With r²SCAN, we obtain for Sn2LiAs2 in No. 166 a logarithmic mean energy of the phonons that couple in r2SCAN of 6.8 meV, a London penetration depth without defects in r2SCAN of 80 nm, a coherence length without defects in r2SCAN of 155 nm, a spread of the superconducting gap over the Fermi surface in r2SCAN of 30 % and a product of λ and the phonons' mean square energy in r2SCAN of 96 meV².
Calculations on half-Heusler FeTaSb with r²SCAN yield a volume of 17.2 Å³ per atom.
Calculations on SnLa3C in No. 221 with r²SCAN yield a magnetic moment of 0.00 μB per atom.
Calculations on VNb3Lu4O16 in No. 5 with r²SCAN yield a magnetic moment of 0.00 μB per atom.